First-principles data

W3MoS8 [P-6m2] by r2SCAN+rVV10 => density 6.91 g/cm³, energy above competing phases 0 meV/atom, cohesive energy 5.59 eV/atom
MgSc2Se4 [Cmcm, No. 63] by DFT (r2SCAN) => density 4.50 g/cm³, energy above competing phases 88 meV/atom, cohesive energy 4.59 eV/atom
Ta4AsS [P4mm] by DFT (r2SCAN) => density 13.12 g/cm³, energy above competing phases 65 meV/atom, cohesive energy 6.83 eV/atom, states at Fermi level 0.40 per eV per atom
Ca4NiAu3 [Cm] by DFT (r2SCAN) => density 6.88 g/cm³, energy above competing phases 45 meV/atom, cohesive energy 3.55 eV/atom, states at Fermi level 0.43 per eV per atom
Pb3Nb4O13 [R3m, No. 160] by DFT (r2SCAN) => density 6.66 g/cm³, energy above competing phases 9 meV/atom, cohesive energy 6.03 eV/atom
YAuGe [P63mc, No. 186] by DFT (r2SCAN) => density 9.48 g/cm³, energy above competing phases -98 meV/atom, cohesive energy 4.73 eV/atom, states at Fermi level 0.13 per eV per atom
Zn8Ge6IrNbO24 [P-1, No. 2], without spin polarization by r2SCANh => density 7.10 g/cm³
EuHg7GaP15 [Cm, No. 8] by r2SCAN+rVV10 => density 6.75 g/cm³, energy above competing phases 141 meV/atom, cohesive energy 2.71 eV/atom, states at Fermi level 0.14 per eV per atom
Li8Co7IrC32O32 [P-43m, No. 215] by DFT (r2SCAN) => density 1.86 g/cm³, energy above competing phases 343 meV/atom, cohesive energy 5.68 eV/atom
BeCHF2 [P-3m1, No. 164] by r2SCAN+rVV10 => density 1.97 g/cm³, energy above competing phases 34 meV/atom, cohesive energy 5.29 eV/atom
Nb2SnB3 [Cmmm, No. 65] by DFT (r2SCAN) => density 7.24 g/cm³, energy above competing phases 110 meV/atom, cohesive energy 6.36 eV/atom, states at Fermi level 0.27 per eV per atom
Ti6GeSi [P-4, No. 81] by DFT (r2SCAN) => density 4.85 g/cm³, energy above competing phases 17 meV/atom, cohesive energy 5.09 eV/atom, states at Fermi level 0.66 per eV per atom
CsMgF3 [Pm-3m] by DFT (r2SCAN) => density 4.82 g/cm³, energy above competing phases 48 meV/atom, cohesive energy 4.46 eV/atom
ScIn(PO4)2 [I-4m2, No. 119] by DFT (r2SCAN) => density 4.50 g/cm³, energy above competing phases 17 meV/atom, cohesive energy 5.68 eV/atom
Mg3Al2As4 [P-3m1, No. 164] by r2SCAN+rVV10 => density 3.53 g/cm³, energy above competing phases 187 meV/atom, cohesive energy 3.31 eV/atom
Ba2AuO3 [Immm, No. 71] by r2SCAN+rVV10 => density 7.92 g/cm³, energy above competing phases 54 meV/atom, cohesive energy 4.87 eV/atom, states at Fermi level 0.07 per eV per atom
Hg2Ti3O8 [C2/c, No. 15] by DFT (r2SCAN) => density 6.75 g/cm³, cohesive energy 5.24 eV/atom
Ba5Ni2Bi [I4/mcm] by DFT (r2SCAN) => density 5.58 g/cm³, energy above competing phases 106 meV/atom, cohesive energy 3.01 eV/atom, states at Fermi level 0.59 per eV per atom
Nb8PdSi2Sb4 [I-42m, No. 121] by DFT (r2SCAN) => density 8.41 g/cm³, energy above competing phases -10 meV/atom, cohesive energy 5.54 eV/atom, states at Fermi level 0.52 per eV per atom
NaSiB3O7 [P21, No. 4] by r2SCAN+rVV10 => density 2.98 g/cm³, cohesive energy 6.38 eV/atom
Zr6Nb2O17 [C2, No. 5] by DFT (r2SCAN) => density 6.18 g/cm³, energy above competing phases 20 meV/atom, cohesive energy 7.30 eV/atom
Tm8Te [P-62m] by DFT (r2SCAN) => density 9.25 g/cm³, states at Fermi level 0.88 per eV per atom
ReRh [Pmma] by DFT (r2SCAN) => density 17.08 g/cm³, energy above competing phases 26 meV/atom, cohesive energy 6.58 eV/atom, states at Fermi level 0.58 per eV per atom
La15AgCu16O48 [I4/mmm, No. 139] by r2SCAN+U => density 7.19 g/cm³, energy above competing phases 47 meV/atom
PbO [Ibam, No. 72] by r2SCAN+rVV10 => density 9.58 g/cm³, energy above competing phases 9 meV/atom, cohesive energy 4.24 eV/atom [lab value: PbO (phase not stated): density 9.53 g/cm³ (specific gravity; yellow lead oxide, sold as litharge), cohesive energy 662 kJ/mol (heats of formation)]
Sr10Fe5WMo4O30 [P-1, No. 2] by r2SCAN+U => density 5.91 g/cm³, energy above competing phases 2 meV/atom
Zr2TiC3 [P-3m1, No. 164] by DFT (r2SCAN) => density 6.09 g/cm³, energy above competing phases 56 meV/atom, cohesive energy 7.42 eV/atom, states at Fermi level 0.13 per eV per atom
NiZn20Si19P40 [P1] by DFT (r2SCAN) => density 3.45 g/cm³, energy above competing phases 32 meV/atom, cohesive energy 3.60 eV/atom, states at Fermi level 0.09 per eV per atom
BiW2O7 [I4/mmm] by r2SCAN+rVV10 => density 9.51 g/cm³, energy above competing phases 161 meV/atom, cohesive energy 5.90 eV/atom, states at Fermi level 0.13 per eV per atom
Rb4NaCuO3 [Immm] by r2SCAN+rVV10 => density 3.86 g/cm³, energy above competing phases 70 meV/atom, cohesive energy 3.04 eV/atom
Na2NiO3 [Fddd, No. 70] by r2SCAN+U => density 4.29 g/cm³, energy above competing phases 30 meV/atom
Cs2RbAl2AsSe3 [Pmn21] by r2SCAN+rVV10 => density 3.91 g/cm³, energy above competing phases 154 meV/atom, cohesive energy 3.42 eV/atom